Computed values

Task: estimate the r2SCAN+rVV10 result for rhombohedral ZrYI6 (R32).
Answer: ρ 4.85 g/cm³, energy above the convex hull of competing phases 15 meV atom⁻¹ and atomization energy per atom 3.73 eV/atom

Task: estimate the r2SCAN+U result for monoclinic Mn2O5As (C2/c).
Answer: ρ 4.43 g/cm³ and energy above the convex hull of competing phases 34 meV atom⁻¹

Task: estimate the r²SCAN result for Sr2ThHfO6 (P21/c).
Answer: ρ 7.41 g/cm³, energy above the convex hull of competing phases 64 meV atom⁻¹ and atomization energy per atom 6.91 eV/atom

Task: estimate the r²SCAN result for orthorhombic ZnNi2B (Cmcm) (without spin polarization).
Answer: ρ 8.08 g/cm³, atomization energy per atom 4.43 eV/atom and electronic density of states at the Fermi level N(E_F) 0.451 per eV per atom